According to r2SCAN+rVV10, the MgGeAs₂(101)/AgInS₂(101) interface, coincidence cell 2 (remark: this method missed its lab check) has a valence offset (film less substrate) of 0.41 eV and a conduction offset (film less substrate) of 0.84 eV.
At the r2SCAN level, Au on a-HfO₂ (remark: a learned potential made the glass; this method failed a lab check: effective work function on HfO₂) shows an effective work function of 4.922 eV.
According to r2SCAN+rVV10, the TaN-terminated Ta₂N(1̄21̄1)/CuAu(101) interface has a work of separation of 3.10 J/m², a work of adhesion (at most twice the metal's surface energy) of 2.81 J/m², a contact angle of 0 degrees and a spacing of 2.21 Å.
According to r2SCAN+rVV10, a CdSnP₂(110)/hexagonal MoS₂(0001) junction has a work of separation of 0.26 J/m², a shortest distance across of 3.13 Å and an interface dipole of -0.07 eV.
According to HSE06 with r2SCAN's spin-orbit shift, PtSTe on WSi2N4 has a calculated lower sheet's gap of 2.730 eV and a calculated upper sheet's gap of 1.230 eV.
At the r2SCAN+rVV10 level, Fm-3m ScSe(100) on I41/amd Mo2N(001) shows a work of separation of 1.58 J/m², a shortest distance across of 2.30 Å and a contact potential of -0.57 eV.
According to r2SCAN+rVV10 with HSE06 band edges, the InAs(100)/monoclinic Ga₂O₃(100) interface has a valence offset (film less substrate) of 3.35 eV and a conduction offset (film less substrate) of -0.52 eV.
At the r2SCAN+rVV10 level, a Ni(110)/Si₂CN₄(100) junction (remark: this method failed a lab check: work of separation) shows a work of separation of 1.92 J/m².
According to r2SCAN with HSE06 band edges, Pt3Pb on 4H-SiC(0001) (remark: this method failed its lab check) has an electron barrier of 1.87 eV and a hole barrier of 1.27 eV.
According to r2SCAN+rVV10 with HSE06 band edges, a ZrNi₃(101̄1) contact to Sr₂TiO₄(110) (remark: this method failed a lab check: a barrier's change between two metals on one substrate) has an electron barrier of 0.01 eV and a hole barrier of 3.53 eV.
According to r2SCAN+rVV10, a CuSe₂(001)/InVO₄(011) junction (remark: this method failed a lab check: work of separation) has a work of separation of 0.55 J/m².
According to r2SCAN+rVV10, an AlAs(111)A/CaAgP(101̄0) junction has a work of separation of 1.61 J/m², a shortest distance across of 2.33 Å and an interface dipole of 0.88 eV.
According to r2SCAN+rVV10, a TiN(100)/HfGe₂(010) junction has a work of separation of 1.67 J/m², a shortest distance across of 2.13 Å and a contact potential of -1.06 eV.
At the r2SCAN level, CoSn on a-ZrO₂ (remark: a learned potential made the glass; this method failed a lab check: effective work function on HfO₂) shows an effective work function of 4.301 eV.
At the r2SCAN+rVV10 with HSE06 band edges level, the Cu₃Au(111)/ML SnSe₂ contact (remark: this method failed a lab check: a barrier's change between two contacts, against spectra) shows an electron barrier of -0.007 eV and a hole barrier of 1.442 eV.
According to r2SCAN with HSE06 band edges, crystalline Al₃Nb on a-HfO₂, interfacial oxygen 4.5 nm⁻² (remark: a learned potential made the glass; doubtful) has a hole barrier of 4.348 eV.
According to r2SCAN+rVV10, a ZnSb₂O₆(100)/TeO₂(101) junction has a work of separation of 0.75 J/m², a shortest distance across of 1.98 Å and an interface dipole of 0.79 eV.
At the r2SCAN+rVV10 level, a PtIn₂(110)/AlO₂H(100) junction (remark: this method failed a lab check: work of separation) shows a work of separation of 0.37 J/m².
At the r2SCAN+rVV10 level, a Ga₂AsP(100) [zincblende (110)]/CuInSe₂(110) junction shows a work of separation of 1.46 J/m², a shortest distance across of 2.23 Å and an interface dipole of 0.01 eV.
According to r2SCAN+rVV10, a Ta₂Ni(211)/Cs₂S₃(110) junction has a shortest distance across of 2.17 Å and an interface dipole of 1.00 eV.
At the r2SCAN+rVV10 level, a β-W(111)/Mg₂Sn(111) junction (remark: this method failed a lab check: work of separation) shows a work of separation of 2.79 J/m².
At the r2SCAN+rVV10 level, the TaC(100)/ML SnSe contact (remark: the sheet didn't stay whole) shows a unrelaxed work of separation of 0.811 J/m², a spacing of 2.93 Å, a work function of the contact of 3.628 eV and a change of vacuum level on adding the sheet of 0.086 eV.
At the r2SCAN with HSE06's opening level, amorphous SiO2/largely crystalline HfO2 with an oxide layer of 50% Al and 50% Zr (remark: a learned potential made the glass) shows a calculated slab gap of 4.997 eV.
At the r2SCAN+rVV10 with HSE06 band edges level, a TiAl(001) contact to Cu₂HgSiTe₄(001) (remark: this method failed a lab check: a barrier's change between two metals on one substrate) shows an electron barrier of 0.22 eV and a hole barrier of 0.47 eV.